- β-phase Si3N4(0001) with surface group densities of 6.0 nm⁻² (NH2) and 6.0 nm⁻² (NH), reaction N-Hf(NH2)(NMe2)2* + NH3 → N-Hf(NH2)2(NMe2)* + HNMe2 (co-reactant's ligand exchange; following N-H* + Hf(NMe2)4 → N-Hf(NMe2)3* + HNMe2 and then N-Hf(NMe2)3* + NH3 → N-Hf(NH2)(NMe2)2* + HNMe2; the grafted Hf is bonded to one NH and one NH2 of the surface), A = 1.50 nm² per surface cell: r2SCAN+rVV10 zero-point energy correction to the activation energy from the adsorbed state -0.16 eV, zero-point energy correction to the transition-state energy relative to the separated reactants -0.04 eV, ZPE shift of the initial-state adsorption energy (before reaction) 0.12 eV, ZPE contribution to the overall reaction energy, with reactants and products both at infinite separation 0.08 eV